Computed values

harmonic transition-state theory on r2SCAN+rVV10//rev-vdW-DF2 predicts that the reaction Co(CH2CHCH2)(CO)3* → Co(CH2CHCH2)(CO)2* + CO* on Co/Si-terminated CoSi(100) precovered with 5.1 I per nm² (1.56 nm² cell) (remark: the same calculation in rev-vdW-DF2 missed its lab check on clean surfaces' barriers; the slab's lower magnetic state isn't used; may be too fast, as any rise to the separated fragments isn't counted) has a base-10 logarithm of the forward reaction rate constant in s⁻¹ at 200 °C of -8.3, a base-10 logarithm of the forward reaction rate constant in s⁻¹ at 300 °C of -5.1, a base-10 logarithm of the forward reaction rate constant in s⁻¹ at 400 °C of -2.8 and a decadic logarithm of the reactive sticking coefficient at 300 °C in the absence of blocking by the layer of -18.8. harmonic transition-state theory on RPBE//rev-vdW-DF2 gives the reaction HCOOH* → COOH* + H* on Rh(111) precovered with 1.9 (MeCp) per nm² (1.57 nm² cell) (remark: the reactant is unbound in this method, so this means little) a base-10 logarithm of the forward reaction rate constant in s⁻¹ at 200 °C of 8.7, a base-10 logarithm of the forward reaction rate constant in s⁻¹ at 300 °C of 9.4 and a base-10 logarithm of the forward reaction rate constant in s⁻¹ at 400 °C of 9.9.